First-principles data

[r²SCAN ΔSCF on r²SCAN+rVV10 geometries] hydroxylated wurtzite ZnO(0001), with 5.6 bridging OH per nm², surface Zn atom (bonded to 4 O, and to F of the adsorbate; 1.2 Å below the adsorbate-free surface's top heavy atom) beside intact adsorbed BF3, coverage 0.92 per nm² (remark: its lab check passed, but had no case like this; the slab has an unscreened polarization field; a bond of the surface opens): final-state (screening) part of the Zn 2p3/2 shift (relative to the substrate's own line) = 0.44 eV